Simulation summary

Q: What does DFT-HSE06 give for Tl₂Cs₂Br₃F₃ (R3m)?
A: The calculated band gap Eg is 2.9 eV.

Task: estimate the DFT-PBEsol result for Sc2InAlN4 (R-3m) (-2% uniaxial strain along [0001]) (remark: without LO-TO splitting).
Answer: highest Γ-point phonon frequency 679 1/cm

Q: What does DFT-PBEsol give for Ge₃Si (R3m)?
A: The lowest ω_opt(Γ) (< 0 if imaginary) is 61.02 1/cm.

Q: What does r2SCAN+rVV10 give for WTaS₂Se₂ (P3m1) (-1.2% biaxial strain in the (0001) plane)?
A: The electronic density of states near the Fermi level (within about 0.2 eV) is 0.402 states/eV per atom.